DFT results

Compound & Symmetry & Case & Method & Remark & Result \\
\hline
gas-phase reaction [Y(NHtBu)3]2 → 2 Y(NHtBu)3 & - & - & a collision-limit estimate on r2SCAN-D4//PBE0-D3(BJ) & not checked against measurements & log₁₀ of the upper-bound high-pressure-limit rate coefficient in s⁻¹ at 200 °C -6.9; log₁₀ of the upper-bound high-pressure-limit rate coefficient in s⁻¹ at 300 °C -2.2; log₁₀ of the upper-bound high-pressure-limit rate coefficient in s⁻¹ at 400 °C 1.1 \\
lithium tantalate & R3c, No. 161 & LiNbO3-type structure, in tension along [0001], other stresses relaxed & r2SCAN & on a k-mesh that may miss the band edges; past the first instability in r2SCAN & theoretical band gap at 15% tensile strain 4.28 eV; theoretical band gap at 17.5% tensile strain 4.37 eV; theoretical band gap at 20% tensile strain 4.42 eV; theoretical band gap at 22.5% tensile strain 4.46 eV; theoretical band gap at 25% tensile strain 4.51 eV; theoretical band gap at 27.5% tensile strain 4.58 eV \\
gas-phase dissociative electron attachment e⁻ + (SiMeCl2)2 → CH3SiCl2SiCl2CH2 + H⁻ & - & parent molecule: 1,1,2,2-tetrachloro-1,2-dimethyldisilane & CCSD(T)//ωB97X-D3(BJ) & not checked against measurements & thermodynamic threshold energy at 0 K 3.61 eV \\
CH$_{3}$NHC* → CH$_{2}$NHC* + H* on Ni(111) & - & - & r2SCAN+rVV10//rev-vdW-DF2 & not checked against measurements & surface reaction energy ΔE, each adsorbate in its own cell 0.57 eV \\
electron-attachment-induced cleavage of vapor-phase In(O)H into neutral InO and the atomic hydrogen anion & - & - & PBE0-D3(BJ)//ωB97X-D3(BJ) & not checked against measurements & thermodynamic threshold energy at 0 K 1.73 eV \\
a-In–Ga–Zn–O with cation ratio In:Ga:Zn = 1:1:4 & - & O atom (bonded to 1 In and 2 Zn; 3.36 Å from the defect) at an O vacancy (charge 0; the missing O was bonded to 1 In, 1 Ga and 1 Zn; nearest metals In at 1.1 Å, Zn at 1.8 Å, Ga at 2.9 Å, Zn at 3.1 Å and Zn at 3.3 Å) & LAK on r2SCAN geometries & such values missed their lab check; a learned potential made the glass & ¹⁷O QCC (C_Q) 3.77 MHz \\
free-standing Hf$_{0.5}$Zr$_{0.5}$O$_{2}$ slab (parent phase: monoclinic P21/c, orientation: (011), cation layers: 8) & - & Hf and Zr in alternate planes, with 5 H2O taken up on each face per 38 Å² cell & r2SCAN+rVV10 & not checked against measurements; some molecules are loosely bound and turn easily; sensitive to the arrangement of H; the k-mesh can miss a band edge & average ionization potential of the two surfaces 5.87 eV; mean electron affinity of the two faces 1.46 eV; theoretical bandgap (counting any surface states) 4.41 eV \\
gas-phase reaction CuCp(NH3) → CuCp + NH3 & - & - & a collision-limit estimate on CCSD(T)//PBE0-D3(BJ) & not checked against measurements & log₁₀ of the upper-bound high-pressure-limit rate coefficient in s⁻¹ at 200 °C -1.9; log₁₀ of the upper-bound high-pressure-limit rate coefficient in s⁻¹ at 300 °C 1.2; log₁₀ of the upper-bound high-pressure-limit rate coefficient in s⁻¹ at 400 °C 3.3 \\
the product complex of the gas-phase ligand exchange MoCp2Cl2 + AlH3 → MoHCp2Cl + AlH2Cl & - & singlet & PBE0-D3(BJ)//ωB97X-D3(BJ) & not checked against measurements & relative enthalpy at 298 K (vs. separated reactants) -242.5 kJ/mol \\
the aqueous conversion of [InF(H2O)5]²⁺ (octahedral, singlet) to [InF(H2O)7]²⁺ (square antiprismatic, singlet) & - & balanced by liquid water & ωB97M-V/SMD//B3LYP-D4 with 12 explicit outer waters and a learned potential's vibrations & not checked against measurements; unsure by about 10 kJ/mol & standard Gibbs energy change at 25 °C 41.0 kJ/mol \\
amorphous Si2N2O with 1.7 NH2, 3.4 OH and 3.4 NH per nm² & - & reaction N-H* + PCl3 → N-PCl2* + HCl, 1.18 nm² cell, gas at 10 Pa & transition-state theory on r2SCAN+rVV10 & this method missed its lab check on sticking probabilities; its edge-sharing tetrahedra may be unusually reactive; one patch of a glass that a learned potential made; the adsorbed by-product has given its proton to another atom; the saddle covers only part of the step; the slab has a lower form & log10 of the backward rate constant (s⁻¹) at 250 °C -0.4 \\
Ir(111)-(2×2)-O (θ = 1/4, fcc sites) & - & surface Ir atom (bonded to H and 9 Ir, and to C of the adsorbate; 1.1 Å below the adsorbate-free surface's top heavy atom) beside reacted Ta(NMe2)5 (split into C10H28N5Ta (on Ir and O) and 2 × H (on Ir)), coverage 0.98 per nm² & RPBE ΔSCF on r2SCAN+rVV10 geometries & its lab check passed, but had no case like this; other products may be lower & binding energy E$_{b}$ of the iridium 4f7/2 level with respect to the Fermi energy after calibration to one experimental line 60.26 eV; Ir 4f7/2 binding energy shift relative to the substrate peak -0.54 eV \\
gas-phase reaction SbI3 → SbI2 + I & - & - & ωB97M-V//PBE0-D3(BJ) & - & bond strength as the dissociation enthalpy at T = 298 K 183.3 kJ/mol; Gibbs free energy of reaction at 298 K and 1 bar 142 kJ/mol; Gibbs free energy of reaction at 500 K and 1 bar 112 kJ/mol; Gibbs free energy of reaction at 700 K and 1 bar 83 kJ/mol \\
a-In–Ga–Zn–O with cation ratio In:Ga:Zn = 1:4:1 & - & Ga atom (bonded to 4 O; 3.38 Å from the defect) at an O vacancy holding one H (charge +1; as H on metal; the missing O was bonded to 1 In and 2 Ga; nearest metals Zn at 2.0 Å, In at 2.3 Å, Ga at 2.7 Å, Ga at 3.1 Å and Ga at 3.4 Å) & r2SCAN & such values missed their lab check; a learned potential made the glass; includes a lasting rearrangement of the glass & ⁷¹Ga quadrupolar coupling constant C_Q -10.2 MHz; EFG tensor asymmetry 0.44 \\
beta-silicon nitride & - & Vac$_{N}$, charge -3, on the N site with 3 Si at 1.73 to 1.74 Å, atom: Si with 3 N at 1.84 to 1.87 Å and 1 Si at 2.44 Å, 1.5 Å from the defect & r2SCAN & the vacancy's electrons may be shared out unevenly & ground-state Bader charge of Si 1.69 e; Bader charge difference Δq of Si (defective minus pristine crystal) -1.39 e \\
low-density amorphous InGaZnO$_{4}$ (mass density 4.75 g/cm³) containing an O_i defect & - & at a site where it rests at charge 0 as a peroxide ion, with O bonded to Zn at 1.92 Å, In at 2.20 Å, and O bonded to In at 2.14 Å, In at 2.31 Å & DD-PBE0 & a learned potential made the glass; not checked against measurements, and a related check on crystals missed; one site in one model; includes a lasting rearrangement of the glass & (0/-2) transition level below the conduction band 1.33 eV; (0/-2) transition level above the valence band 2.99 eV \\